Within HSE06+D3, monoclinic HfCl$_{2}$I$_{2}$ (P2/c) is found to have a mean nearest-neighbour (NN) separation for iodine of 2.675 Å.

Within DFT-PBEsol, triclinic SnZrI$_{4}$Cl$_{2}$ (P$\bar{1}$) is found to have a mean nearest-neighbour (NN) separation for iodine of 2.843 Å.